DFT results

| Crystal | System | Functional | On-site force constant of Sn (softest direction) [eV/Å²] | On-site force constant of Sn (intermediate direction) [eV/Å²] | On-site force constant of Sn (stiffest direction) [eV/Å²] |
|---|---|---|---|---|---|
| aluminium nitride (AlN) | Sn incorporated on the Al sublattice, charge state -1 | r2SCAN | 15.1 | 15.1 | 15.3 |